{"formula": "polar orthorhombic (Pca21) HfO2", "case": "(111) film at 0% biaxial strain, uniform polarization reversal with the polar and spacer layers swapping roles", "xc": "HSE06 on r2SCAN+rVV10 geometries", "remark": "not checked against measurements; may be too low, as this method's own top may lie elsewhere; another path to the same state is lower", "polarization switching barrier [meV per formula unit]": 57.2}
{"formula": "WSi2 (tungsten disilicide)", "sg": "I4/mmm", "case": "randomly distributed W_Si substitutional defects, defect-to-lattice-site ratio 3.2:100, corresponding to 5% of the silicon positions", "xc": "PBEsol", "rms displacement u_rms of atoms from their lattice sites [Å]": 0.08, "largest principal strain against the perfect crystal at equal volume (in any cell, uncertain by up to 2 points) [%]": 0.6}